InGaZnO₄:Sb (R3m) at a doping concentration of 4.9×10²⁰ cm⁻³ (4% of Zn replaced), host crystal with unmixed Ga and Zn layers at its undoped r2SCAN lattice constants, regularly spaced neutral dopants on sites with mirror symmetry only, without spin-orbit effects; TASK on r2SCAN geometries (remark: not checked against measurements; one dopant per cell can't show mixed charge states); number of free electrons per dopant 1
adsorbate-free Ir(111), surface Ir atom (bonded to 9 Ir, and to Ti of the adsorbate; level with the adsorbate-free surface's top heavy atom) beside intact adsorbed TiI4, adsorbed at an areal density of 0.98/nm²; PBEsol ΔSCF on r2SCAN+rVV10 geometries (remark: its lab check passed, but had no case like this; partly dissociated, with a bond stretched by over 18%; at best metastable, as a reacted form is lower); core-level Ir 4f7/2 binding energy (from the Fermi level, calibrated to one measured line) 60.52 eV; core-level Ir 4f7/2 binding-energy shift (relative to the substrate's own line) -0.28 eV
Ga-P bond breaking by H₃PO₄(aq) in GaP modeled as a Ga(OH)₂(H₂O)-PH₂ cluster, with 6 extra explicit water molecules and 1 M etchant, route where the new group first attaches to the metal; ωB97M-V/C-PCM//B3LYP-D4 (remark: this method missed its lab check; the change with temperature is unreliable; the metal has fewer neighbors than in many solids, so may react far more easily than its film; the metal may hold too few waters; ωB97M-V's barriers on metals are below measured ones); log10 of the Eyring rate per bond in s⁻¹ (80 °C, 1 mol/L of etchant) 1.7; log10 of the Eyring rate per bond in s⁻¹ (160 °C, 1 mol/L of etchant) 3.7
a single Ag adatom at a close-packed step of Pt(100); RPBE; energy at the step's foot relative to the terrace -0.097 eV
m-ZrO₂, (v_O + Ti_Zr) complex, charge +1, spin 1/2, on the O site with 3 Zr at a mean 2.09 Å, about C1 symmetry, nucleus: Zr with 7 O at 2.07 to 2.31 Å, 3.34 Å from the atom with the most spin; PBEsol on HSE06 geometries (remark: hardly checked against measurements for such a metal; the isotropic part lacks core polarization); axial ⁹¹Zr hyperfine coupling b (A∥ = a + 2b) -0.48 MHz
gas-phase dissociative electron attachment e⁻ + Zr(NCO)(NMe2)3 → Zr(NCO)(NMe2)2⁻ + NMe2; r2SCAN-D4//ωB97X-D3(BJ) (remark: not checked against measurements); thermochemical threshold energy at 0 K 3.29 eV
SrF₂(111), reaction Sr* + 2 F* + 2 pyridine(g) → Sr vacancy + SrF2(py)2(g) (py = pyridine) at a top Sr atom (originally bonded to 7 F), simulation cell with a 1.29 nm² cross-section parallel to the surface; r2SCAN+rVV10 (remark: not checked against measurements); overall reaction energy per atom removed 4.98 eV
zinc-blende InP in F-43m, interstitial Na, charge +1, no free-carrier scattering, 1e20 defects/cm³; PBEsol (partly with r2SCAN force constants) + T-matrix and Boltzmann transport (remark: the same calculation in r2SCAN missed its lab check on dopants that give free carriers; the defect's scattering is probably a little low); lattice thermal conductivity at 300 K (with only the defect's force-constant change, as if it had no mass) 30.2 W/(m K)
NbAl₃ in I4/mmm, #139, Nᵢ migration, at the energy maximum along the (001) in-plane migration path, N 4-fold coordinated by Al; r2SCAN; Bader charge of N -2.37 e; Bader volume of N 13.5 Å³
4H-SiC, (Sc_Si + Mg_Si) complex, 4H polytype, charge 0, spin 3/2, on the hexagonal site of Si and the quasi-cubic site of Si, about Cs symmetry, nucleus: Mg with 4 C at 2.08 to 2.12 Å, part of the defect, 2.08 Å from the atom with the most spin; r2SCAN on HSE06 geometries (remark: the ground state is unsure; the isotropic part lacks core polarization); isotropic ²⁵Mg hyperfine coupling a 5.32 MHz; axial ²⁵Mg hyperfine coupling b (A∥ = a + 2b) 0.71 MHz
Zn_Si close to the interface of the a-SiO₂/a-InGaZnO₄ heterostructure, model no. 2, interface 2, depth 5.7 Å into a-SiO₂, 4 oxygen neighbors; HSE06 (remark: one site in one model; involves a charge at which the stack's own anions bond to each other; not converged with the cell's size; this method missed its lab check; includes rebonding); vertical level above valence band of amorphous InGaZnO4 (charge -1 to 0) 0.25 eV; relaxation energy after the vertical transition (charge -1 to 0) 1.74 eV; mass-weighted displacement ΔQ between the charge states (0/-1) 14.6 amu^½ Å
a 6-atom Fe cluster on bare ZrN(100), lowest form found, unreacted with the surface; RPBE (remark: the same calculation in r2SCAN+rVV10 missed its lab check; its magnetic state differs between methods); binding energy per atom against isolated adatoms (positive if bound) 0.82 eV; energy to detach one atom as an isolated adatom 1.09 eV; energy per atom relative to the bulk metal 1.10 eV; binding energy per atom against free atoms (positive if bound) 3.17 eV; energy to split into adsorbed clusters of 4 and 2 atoms 1.86 eV; energy to split into adsorbed clusters of 3 and 3 atoms 2.48 eV
ZrSiO4 in I41/amd, F on O's site next to a vacancy of O, charge -2, spin 1/2, about Cs symmetry, nucleus: O with 1 Si at 1.73 Å and 2 Zr at 2.10 to 2.23 Å, 3.89 Å from the atom with the most spin, mean of 2 alike; PBEsol on HSE06 geometries; isotropic ¹⁷O hyperfine coupling a -20.9 MHz; axial ¹⁷O hyperfine coupling b (A∥ = a + 2b) -0.93 MHz; quadrupole coupling eQVzz/h of ¹⁷O -2.62 MHz; net spin on the atom (in its Voronoi cell) 0.011 electrons
uncoated beta-Mo₂N(001), ordered monolayer of the thiol C18H38S (R-SH → RS* + ½ H2, R = octadecyl), 1-molecule cell, 5.54 molecules/nm²; optB88-vdW on rev-vdW-DF2 geometries (remark: not checked against measurements; r2SCAN+rVV10's magnetism here may be an artefact; noisy by about 0.05 eV); work function of the uncoated surface 4.15 eV
amorphous mixed oxide of indium, gallium and zinc in the atomic proportions 1:2:1, O atom (bonded to 2 In and 2 Ga; 3.93 Å from the defect) at interstitial H (charge -1; as a hydroxyl; nearest metals Zn at 2.3 Å, Ga at 2.6 Å, In at 2.7 Å, In at 2.7 Å and In at 2.8 Å); r2SCAN (remark: such values missed their lab check; a learned potential made the glass; metals trap two of the electrons, and in HSE06 such forms are almost never as stable as charge +1; includes a lasting rearrangement of the glass); quadrupole coupling C_Q of ¹⁷O 3.83 MHz; field-gradient asymmetry η 0.80
gaseous SnCl4(NH3), name: amminetetrachlorotin; binary-encounter-Bethe (BEB) theory on G0W0 levels//ωB97X-D3(BJ) (remark: not checked against measurements); electron energy at the peak of the ionization cross section 68 eV
wurtzite ZnO, (In_Zn + Cu_Zn) complex, charge +1, spin 1/2, about C1 symmetry, nucleus: O with 2 Zn at 1.99 Å, 1 In at 2.03 Å and 1 Cu at 2.14 Å, 2.14 Å from the atom with the most spin; r2SCAN on HSE06 geometries; quadrupole coupling eQVzz/h of ¹⁷O -2.03 MHz; net spin on the atom (in its Voronoi cell) 0.006 electrons
the aqueous equilibrium [WO2(OH)2(H2O)2] + C2H4O2 ⇌ [WO2(C2H3O2)(OH)(H2O)2] + H2O, ligand, in any protonation state: acetate; PBE0-D3(BJ)/SMD//B3LYP-D4 with no outer waters (remark: not checked against measurements, and ωB97M-V/SMD's mean absolute error on binding constants is 9.3 log units); log10 of the equilibrium constant at 25 °C -0.4
hafnon (HfSiO₄), (Ti_Hf + P_Si) complex, charge -1, spin 1, about Cs symmetry, nucleus: Si with 4 O at 1.60 to 1.63 Å, 3.51 Å from the atom with the most spin; r2SCAN on HSE06 geometries; net spin on the atom (in its Voronoi cell) 0.006 electrons
clean (101̄0) facet of AlN, ordered monolayer of the thiol C6H6S (R-SH → RS* + H*, R = phenyl, H* on a surface anion), 2-molecule cell, 4.32 molecules/nm²; rev-vdW-DF2 (remark: not checked against measurements); reaction energy per molecule (from the uncoated surface and the gas, negative if favourable) -3.20 eV; reaction energy per area (from the uncoated surface and the gas, negative if favourable) -13.8 eV/nm²
diffusion of the interstitial O along the Σ5 (310)[001] symmetric tilt grain boundary in fluorite NiSi2; PBEsol (remark: not checked against measurements); migration barrier (along [001]) 1.22 eV; migration barrier (along [1-30]) 1.67 eV; migration barrier in the easiest direction minus the bulk's 0.48 eV; migration barrier in the easiest direction minus the bulk's, plus the segregation energy -1.11 eV
amorphous mixed oxide of indium, gallium and zinc in the atomic proportions 3:1:2, O atom (bonded to 3 Ga; 3.16 Å from the defect) at an O vacancy with one H 3.6 Å away (charge -1; as H on metal; the missing O was bonded to 3 In and 1 Ga; the metals nearest to the vacant site are Zn at 1.5 Å, Ga at 1.6 Å, In at 2.5 Å, Zn at 2.8 Å and Zn at 3.5 Å); LAK on r2SCAN geometries (remark: such values missed their lab check; a learned potential made the glass; it may ionize in a larger cell; metals trap two of the electrons, and in HSE06 such forms are almost never as stable as charge +1); quadrupole coupling C_Q of ¹⁷O 4.86 MHz
pair of substitutional N atoms on adjacent top and bottom Se sites in freestanding monolayer 2H-MoSe₂; HSE06 (remark: a charge is only barely stable; such values missed their lab check); transition level above valence band (0/-1) 1.75 eV; transition level below conduction band (0/-1) 0.22 eV; transition level relative to the vacuum level (0/-1) -3.97 eV; transition level above valence band (-1/-2) 1.78 eV; transition level below conduction band (-1/-2) 0.20 eV; transition level relative to the vacuum level (-1/-2) -3.94 eV
F-43m phase of SiGe with Zn-for-Si substitution at 6.25% of the Si positions (doping level 1.5×10²¹ cm⁻³), ordered alloy, periodically repeated neutral dopants, lattice constants fixed at the undoped r2SCAN values, no SOC; r2SCAN (remark: not checked against measurements); shift of the valence band edge on doping (aligned at the host's cores) 0.395 eV; spectral weight kept by the valence band edge 82 %; share of the valence band edge on Zn 7.3 %; shift of the conduction band edge on doping (aligned at the host's cores) 0.168 eV; spectral weight kept by the conduction band edge 97 %; share of the conduction band edge on Zn 1.8 %
amorphous mixed oxide of indium, gallium and zinc in the atomic proportions 1:3:2, O atom (bonded to 1 In and 2 Ga; 3.67 Å from the defect) at an O vacancy (charge 0; the missing O was bonded to 1 In and 2 Ga; nearest metals Ga at 1.6 Å, Ga at 1.8 Å, In at 2.5 Å, Ga at 3.0 Å and Zn at 3.2 Å); r2SCAN (remark: such values missed their lab check; a learned potential made the glass); quadrupole coupling C_Q of ¹⁷O 4.84 MHz; field-gradient asymmetry η 0.26
amorphous-phase TiO₂, reaction Ti-O + HCl → Ti-Cl + H-O of one molecule with one Ti-O bond, attack on Ti bonded to 6 O, cleaving one typical 1.92 Å bond to O that links 3 Ti, at 102° and 160° to that bond; r2SCAN+rVV10 (remark: a learned potential made the glass; other bonds change too; the molecule splits at another bond first; the attacked bond doesn't fully break); zero-point correction to the reaction energy (from the free gas and the empty glass) 0.18 eV
AuAl₂ in Fm3̄m, #225, vacancy-assisted sodium migration, Al-site species + V_Al pair, chemical-potential range cut off by elemental precipitation or spontaneous vacancies, stability against other compounds not imposed; RPBE on r2SCAN geometries (remark: the same calculation in r2SCAN missed its lab check; diffusion in real samples may be far faster); activation energy of diffusion with equilibrium vacancies (Au-rich) 1.48 eV; activation energy of diffusion with equilibrium vacancies (Al-rich) 2.11 eV
polar o-phase (Pca21) ZrO₂ (111) layer between two grounded Cr (111) contacts, film thickness 6 cation planes, BCC Cr electrodes strained to the film, sharp interfaces, single domain, cubic fluorite reference for P; spin-polarized r2SCAN+rVV10 on geometries relaxed without spin (remark: the same calculation in r2SCAN+rVV10 missed its lab check; the electrode is strained by up to 6.5%; an electrode reconstructed; sensitive to spin; includes any change in the interface's bonding); change in the electron barrier on polarization switching (pointing away from the electrode minus toward it) -0.51 eV
initially bare cubic TaN(100), then modified (N replaced by O: 5.2 per nm²), recoil ejection of O from the surface, outermost O atom with 2 O-Ta bonds to the surface, 9.127 eV recoil along the outward surface normal, 0.77 nm² cell, 0 K, single trajectory; r2SCAN molecular dynamics; gain in potential energy (at 5.32 fs) 1.96 eV; gain in potential energy (at 11.77 fs) 4.85 eV; gain in potential energy (at 20.36 fs) 6.37 eV; gain in potential energy (at 29.19 fs) 6.98 eV; gain in potential energy (at 43.96 fs) 7.56 eV; gain in potential energy (at 58.46 fs) 7.68 eV
HfZrO4 in Pc, La on Zr's site next to a vacancy of O, on the O site with 1 Hf + 2 Zr neighbours at a mean 2.11 Å, net spin 1 μB at charge +2 and 0 μB at charge +1; HSE06 (remark: such barriers missed their lab check, and real ones can be far lower); classical capture barrier from the configuration-coordinate curves (electron capture at charge +2) 1.66 eV
TiTaN2 in I41/amd, Nb on Ta's site, an ordered alloy; RPBE on r2SCAN geometries (remark: not checked against measurements); solution energy (against bulk Nb and bulk Ta) -0.10 eV
Al(CH₃)₂ adsorbed on the Al/Ni-terminated (110) surface of NiAl at an acetylacetonate precoverage of 2.4 nm⁻², 1.64 nm² cell, acac: acetylacetonate; optB88-vdW//rev-vdW-DF2 (remark: the same calculation in rev-vdW-DF2 missed its lab check on clean surfaces; the clean surface's cell may differ in width); change in adsorption energy from the clean surface (positive if weaker) -0.27 eV